Computed values

When the reaction O-H* + (O)2WF4* → (O)3WF3* + HF (later ligand exchange; following O-H* + WF6 → O-WF5* + HF and then O-H* + O-WF5* → (O)2WF4* + HF; the grafted W is bonded to two O of the surface) on amorphous SiO2 surface bearing 4.1 OH groups per nm² (1.45 nm² slab cell) is calculated with r²SCAN+rVV10 (remark: one patch of a glass that a learned potential made), the d(H–F) at the TS (bond formed) is 0.95 angstrom, the d(W–O) at the TS (bond formed) is 2.10 angstrom, the transition-state interatomic distance of the O–H bond broken in the reaction is 1.94 angstrom, the transition-state interatomic distance of the W–F bond broken in the reaction is 2.26 angstrom and the lower bound on the imaginary mode frequency at the first-order saddle point is 211 cm-1.

We ran r²SCAN+rVV10 on the reaction H(g) + F* → HF(g) (abstraction by a radical) at a surface C atom on H-terminated 4H-SiC(000-1) (except at the reaction site) (adsorbate on an adjacent C: H, cell area: 0.98 nm²) and found that its TS bond length of the new H-F bond is 1.38 angstrom, its saddle-point distance R(C···F) of the bond broken in the reaction is 1.68 angstrom and its saddle-point imaginary-mode frequency (lower bound) is 1124 cm-1.

We ran r²SCAN+rVV10 on the reaction O-H* + MoOF4 → O-MoOF3* + HF on a-TiO2 with an OH site density of 4.1 sites/nm² (lateral cell area: 1.46 nm²) (remark: one patch of a glass that a learned potential made) and found that its d_TS(H–F) of the bond formed in the reaction is 1.31 angstrom, its d_TS(Mo–O) of the bond formed in the reaction is 1.90 angstrom, its O–H separation at the saddle point for the bond that breaks is 1.09 angstrom, its Mo–F separation at the saddle point for the bond that breaks is 2.97 angstrom, its lower bound on the saddle-point imaginary frequency is 87 cm-1 and its ΔZPE‡ relative to the separated reactants is -0.01 eV.

We ran r²SCAN+rVV10 on the reaction O-H* + MoF6 → O-MoF5* + HF on amorphous Ta2O5 with 4.7 OH per nm² (1.27 nm² cell) (remark: one patch of a glass that a learned potential made; other bonds change too; the slab has a lower form) and found that its d_TS(H–F) of the bond formed in the reaction is 1.01 angstrom, its d_TS(Mo–O) of the bond formed in the reaction is 1.77 angstrom, its O–H separation at the saddle point for the bond that breaks is 1.41 angstrom, its Mo–F separation at the saddle point for the bond that breaks is 2.49 angstrom, its lower bound on the saddle-point imaginary frequency is 39 cm-1 and its ΔZPE‡ relative to the separated reactants is 0.04 eV.